monoclinic PbLuF5 (C2/c, no. 15) was studied in r2SCAN shifted to the HSE06 gap + SOC, where its long-wavelength refractive index equals 1.74, its high-frequency relative permittivity equals 3.02, its optical constant n at 589 nm equals 1.76, its static electronic birefringence equals 0.017, its birefringence Δn at 589 nm equals 0.017 and its Abbe value equals 47.